Calculated properties

HSE06 on r2SCAN geometries gives an O atom (bonded to 1 Ga and 3 Zn; 2.15 Å from the defect) at an O vacancy (charge +2; the missing O was bonded to 2 Ga and 1 Zn; nearest metals Ga at 1.4 Å, Zn at 2.2 Å, Ga at 2.5 Å, Zn at 2.7 Å and Zn at 2.8 Å) in amorphous 2:1:3 indium-gallium-zinc oxide (remark: such values missed their lab check; a learned potential made the glass; includes a lasting rearrangement of the glass) a ¹⁷O quadrupole coupling C_Q (eQV_zz/h) of 3.15 MHz.